Calculated properties

crystal; symmetry; case; theory; result
orthorhombic LaRuC2; Cmcm; +4.5% shear strain between [001] and [100]; MACE-MPA-0 (machine-learned potential); "energy relative to the unstrained cell 8.756 meV/atom; shear stress 4.254 GPa"
ScIn2S4; R-3m; -; optB88-vdW; theoretical band gap 0.00 eV